Task: estimate the LAK on r2SCAN geometries result for an O atom (bonded to 1 Ga and 2 Zn; to 1 Ga and 3 Zn without the defect; 3.32 Å from the defect) at an O vacancy holding one H (charge +1; as H on metal; the missing O was bonded to 1 In and 3 Zn; nearest metals Zn at 1.9 Å, Zn at 1.9 Å, Zn at 1.9 Å, In at 2.4 Å and Zn at 3.4 Å) in amorphous indium gallium zinc oxide with an atomic ratio of In:Ga:Zn = 1:1:4 (remark: such values missed their lab check; a learned potential made the glass).
Answer: quadrupole coupling C_Q of ¹⁷O -2.83 MHz

Q: What does LAK on r2SCAN geometries give for an O atom (bonded to 1 In and 3 Zn; 3.35 Å from the defect) at interstitial H (charge -1; as a hydroxyl; nearest metals Zn at 2.3 Å, Zn at 2.3 Å, Zn at 2.4 Å, Zn at 2.5 Å and Zn at 2.7 Å) in amorphous ternary oxide containing indium and zinc in a mole ratio of 1 to 3 (remark: such values missed their lab check; a learned potential made the glass; it may ionize in a larger cell; metals trap two of the electrons, and in HSE06 such forms are almost never as stable as charge +1; includes a lasting rearrangement of the glass)?
A: The quadrupole coupling C_Q of ¹⁷O is 1.85 MHz.

Q: What does HSE06 on r2SCAN geometries give for an O atom (bonded to 3 In; 3.12 Å from the defect) at an O vacancy holding one H (charge +1; as H on metal; the missing O was bonded to 4 In; nearest metals In at 2.0 Å, In at 2.3 Å, In at 2.5 Å, In at 2.7 Å and In at 3.6 Å) in amorphous indium gallium zinc oxide with an atomic ratio of In:Ga:Zn = 2:1:1 (remark: such values missed their lab check; a learned potential made the glass)?
A: The quadrupole coupling C_Q of ¹⁷O is 5.06 MHz.

Q: What does HSE06 on r2SCAN geometries give for an O atom (bonded to 2 In and 1 Zn; 3.50 Å from the defect) at an O vacancy holding two H (charge +2; as one H on metal and a hydroxyl; the missing O was bonded to 1 In and 3 Zn; nearest metals Zn at 1.9 Å, In at 1.9 Å, Zn at 2.0 Å, Zn at 3.1 Å and Zn at 3.2 Å) in amorphous InGaZnO₄ with a low mass density of 4.75 g cm⁻³ (remark: such values missed their lab check; a learned potential made the glass)?
A: The quadrupole coupling C_Q of ¹⁷O is -4.89 MHz.

Task: estimate the LAK on r2SCAN geometries result for an O atom (bonded to 3 Ga; 3.89 Å from the defect) at interstitial H (charge -1; as a hydroxyl; nearest metals Ga at 2.2 Å, Ga at 2.7 Å, Ga at 3.0 Å, Ga at 3.2 Å and Ga at 3.3 Å) in amorphous Ga₂O₃ (remark: such values missed their lab check; a learned potential made the glass; metals trap two of the electrons, and in HSE06 such forms are almost never as stable as charge +1; includes a lasting rearrangement of the glass).
Answer: quadrupole coupling C_Q of ¹⁷O 4.95 MHz

Q: What does HSE06 on r2SCAN geometries give for an O atom (bonded to 3 In; 3.98 Å from the defect) at interstitial H (charge -1; as a hydroxyl; nearest metals In at 2.7 Å, In at 2.8 Å, In at 2.8 Å, Ga at 2.9 Å and Zn at 3.3 Å) in amorphous indium gallium zinc oxide with an atomic ratio of In:Ga:Zn = 3:1:2 (remark: such values missed their lab check; a learned potential made the glass; it may ionize in a larger cell; metals trap two of the electrons, and in HSE06 such forms are almost never as stable as charge +1)?
A: The quadrupole coupling C_Q of ¹⁷O is 4.70 MHz.

Q: What does r²SCAN give for an O atom (bonded to 3 Ga; 3.39 Å from the defect) at interstitial H (charge +1; as a hydroxyl; nearest metals Zn at 2.4 Å, Zn at 2.5 Å, Zn at 2.7 Å, Ga at 3.1 Å and Ga at 3.1 Å) in amorphous indium gallium zinc oxide with an atomic ratio of In:Ga:Zn = 1:2:1 (remark: such values missed their lab check; a learned potential made the glass)?
A: The quadrupole coupling C_Q of ¹⁷O is 5.49 MHz and the field-gradient asymmetry η is 0.23.

Task: estimate the r²SCAN result for an O atom (bonded to 1 Ga and 3 Zn; 3.18 Å from the defect) at interstitial H (charge -1; as H on metal; nearest metals Zn at 1.6 Å, Ga at 2.2 Å, Ga at 2.4 Å, Ga at 2.9 Å and Ga at 3.0 Å) in amorphous ternary oxide containing gallium and zinc in a mole ratio of 1 to 1 (remark: such values missed their lab check; a learned potential made the glass; usually not the lowest form at this charge).
Answer: quadrupole coupling C_Q of ¹⁷O 2.19 MHz and field-gradient asymmetry η 0.89